Calculations on AuCuSn2 (space group P-3m1) with RPBE yield a density of states within about 0.2 eV of the Fermi level of 0.318 states/eV per atom and a mean Fermi velocity of 11.42 10⁵ m/s.